DFT results

| formula | space group | case | method | strain energy [meV atom⁻¹] | uniaxial stress σ (positive in tension) [GPa] |
|---|---|---|---|---|---|
| Mg2SnSiO6 | R3 | +3.6% uniaxial strain along [0001] | MACE-MPA-0+D3(BJ) (machine-learned potential) | 9.620 | 8.169 |